DFT results

According to B2GP-PLYP-D3(BJ)//ωB97X-D3(BJ), the gas-phase dissociation [Cu(iPr-amd)]2 → Cu(iPr-amd) + Cu(iPr-amd) (iPr-amd: N,N'-diisopropylacetamidinato) (remark: not checked against measurements) has a bond dissociation energy at 0 K of 4.52 eV.
At the r2SCAN-D4//ωB97X-D3(BJ) level, the gas-phase dissociation GaMe(OAc) → Ga(OAc) + CH3 (remark: not checked against measurements) shows a bond dissociation energy at 0 K of 1.10 eV.